Computed values

| Compound | Space group | Case | Method | Result |
|---|---|---|---|---|
| As1 C3 Sc5 | Pnnm, No. 58 | spin-unpolarized | r2SCAN meta-GGA | cell volume per atom 15.4 A^3/atom |
| Lu1 Mn4 Y1 | I-4m2, No. 119 | - | GGA-PBEsol | D_calc 8.70 g/cc; formation energy ΔEcp relative to the most competing phases 96 meV/atom; N(EF) 1.08 per eV per atom |
| Ti2CrAl5 | P4/mmm | - | r2SCAN meta-GGA | D_calc 3.82 g/cc; formation energy ΔEcp relative to the most competing phases 35 meV/atom; cohesion energy 4.23 eV atom⁻¹; N(EF) 0.51 per eV per atom |
| Ni1 O5 Sn2 | Pm, No. 6 | - | r²SCAN+U+rVV10 | net spin moment 0.00 μB per atom |